* Ca-Sc-In compound Ca2ScIn9 (I4/mmm, #139): DFT-PBEsol average volume per atom 23.8 Å^3/atom
* cerium platinum silicide (CePtSi) (I41md, #109), under 4.5 GPa: OFR2 density of states within about 0.2 eV of the Fermi energy 1.511 states/eV per atom
* MnFe5Ga4 (P4/mmm): DFT-PBEsol average volume per atom 11.4 Å^3/atom
* LaHgSbS (R-3m, #166), -2.4% equibiaxial strain in (0001): r2SCAN+D3(BJ) (remark: doubtful: the gap is so narrow that the bands may be crossed or inverted) theoretical lowest direct bandgap 0.048 eV
* indium aluminum selenide (InAlSe2) (I-42d, #122), under 0.5 GPa: WC theoretical lowest direct bandgap 1.625 eV
* lutetium cobalt germanide (LuCoGe3) (I4mm, #107): hybrid DFT (HSE06) lowest zone-center optical phonon frequency (negative if imaginary) 79.85 cm^-1
* KSrSiO3F (P-6m2, #187), keeping the KSrCO3F lattice: DFT-PBEsol static dielectric constant κ 11.5
* Sc-Rh-Pb compound ScRhPb (Pnma, #62): DFT (LDA) density of states within about 0.4 eV of the Fermi energy 0.557 states/eV per atom